DFT results

| Compound | Case | Theory | Remark | Result |
|---|---|---|---|---|
| clean (2 × 1) Si(001) surface | band of the Ge-Si stretch of SiH2 bonded to C and Ge (one mode per cell) at the reacting site after the step SiH3CH3(g) → SiH2CH3* + H* (at neighbouring atoms of two dimers in one row (bare Ge and bare Ge)), A$_{cell}$ = 2.4 nm² | rev-vdW-DF2 | the product may have lower forms | average interatomic distance in the bonds that stretch 2.389 Å |
| α-cristobalite SiO2(101) with 4.9 NH2 per nm² | band of the free N-H stretch of weakly hydrogen-bonded NH2 bonded to Hf and Si (one mode per cell) at the reacting site after the step N-H* + Hf(NEtMe)4 → N-Hf(NEtMe)3* + HNEtMe, 1.6 nm² cell | rev-vdW-DF2 | one of several forms of this termination; the product may have lower forms | average interatomic distance in the bonds that stretch 1.030 Å |
| (0001) surface of β-Si$_{3}$N$_{4}$ bearing 6.0 NH$_{2}$ and 6.0 NH per square nanometer | band of the free N-H stretch of weakly hydrogen-bonded NH2 bonded to Si (one mode per cell) at the reacting site after the step N-HfCl3* + NH3 → N-HfCl2(NH2)* + HCl (earlier: HfCl4 binds at N-H and loses Cl as HCl), A$_{cell}$ = 1.5 nm² | r²SCAN+rVV10 | the product may have lower forms | average interatomic distance in the bonds that stretch 1.013 Å; interatomic force constant along the bond axis, from the Cartesian Hessian 41.5 eV/Å² |
| hydroxylated MgO(111), with 13.1 bridging OH per nm² | band of the O-H stretch of weakly hydrogen-bonded OH bonded to three Mg and Mo (2 modes per cell) at the reacting site after the step O-H* + MoO2Cl2 → O-MoO2Cl* + HCl, A$_{cell}$ = 0.9 nm² | r²SCAN+rVV10 | the product may have lower forms | average interatomic distance in the bonds that stretch 0.964 Å; interatomic force constant along the bond axis, from the Cartesian Hessian 48.2 eV/Å²; hydrogen-bonded H···Cl separation 2.51 Å |